DFT results

ordered W0.5Mo0.5AsBr (P3m1, #156), +1% isotropic strain within the (0001) plane by PET-MAD-S 1.6+D3(BJ) (machine-learned potential) → volume 21.0 Å³ per atom
In2Al2As3Sb (Fmm2) by SCAN+rVV10 → volume 26.7 Å³ per atom